compound  symmetry  system  theory  remark  result
intermetallic Pt3Hg  Pm-3m, No. 221  substitutional Au on the Hg site (Au_{Hg}), 1 in 8  WC  -  DOS within ~0.4 eV of EF 0.904 states/eV per atom
TiHfCN  R3m, No. 160  neutral Hf vacancy (V_{Hf}), 64-atom cell  AM05  doubtful  DOS within ~0.4 eV of EF 0.211 states/eV per atom
WMoN2 (tungsten molybdenum nitride)  P-6m2, No. 187  substitutional O on the N site (O_{N}), under +1% of biaxial strain in the (0001) plane, 25% O  PW91  -  DOS within ~0.4 eV of EF 0.585 states/eV per atom
Au2S3I  R-3m, No. 166  -  DFT-PBE  -  DOS within ~0.4 eV of EF 0.591 states/eV per atom
Ba3ZrNb2O9 (barium zirconium niobium oxide)  P-3m1, No. 164  substitutional Bi on the Nb site (Bi_{Nb}), 25% Bi  DFT (r2SCAN)  -  DOS within ~0.4 eV of EF 0.145 states/eV per atom
HfTiNbN3 (hafnium titanium niobium nitride)  I4mm, No. 107  neutral N vacancy (V_{N}) (next to 4 Hf, 1 Nb and 1 Ti), 30-atom cell  WC  -  DOS within ~0.4 eV of EF 0.378 states/eV per atom
Hf2ZrC2N  P3m1  under +2.4% of biaxial strain in the (0001) plane  DFT-PBEsol  -  DOS within ~0.4 eV of EF 0.185 states/eV per atom
intermetallic Ag6InSn  P4/mmm, No. 123  substitutional As on the Sn site (As_{Sn}), 1 in 4  DFT-PBE  -  DOS within ~0.4 eV of EF 0.292 states/eV per atom
NbSiC2  P63mc  Bi substituting for Si, 1 in 8  PW91  -  DOS within ~0.4 eV of EF 0.383 states/eV per atom
InAl5As6 (indium aluminum arsenide)  P-3m1, No. 164  -  DFT (r2SCAN)  -  DOS within ~0.4 eV of EF 0.209 states/eV per atom
TiBr3 (titanium bromide)  -  2D form  DFT-PBEsol  doubtful  DOS within ~0.4 eV of EF 0.766 states/eV per atom; spin polarization near the Fermi level 97.06 %
InSbTe3  R3m, No. 160  substitutional Br on the Te site (Br_{Te}) (next to 3 Sb), 16.7% Br  PBE+D3(BJ)  -  DOS within ~0.4 eV of EF 0.314 states/eV per atom
Sn3C2Ge  I-4m2, No. 119  neutral C vacancy (V_{C}), 30-atom cell  DFT (r2SCAN)  -  DOS within ~0.4 eV of EF 0.233 states/eV per atom
W2MoN3  P1  -  DFT (r2SCAN)  -  DOS within ~0.4 eV of EF 0.526 states/eV per atom
fcc Al  -  Cd on a lattice site (Cd_{Al}), 1 in 27  r²SCAN+SOC  -  DOS within ~0.4 eV of EF 0.353 states/eV per atom
TaWGe2Si2  Amm2  Ga substituting for Ge (next to 5 Si, 2 Ta and 3 W), 1 in 12  DFT-PBEsol  -  DOS within ~0.4 eV of EF 0.278 states/eV per atom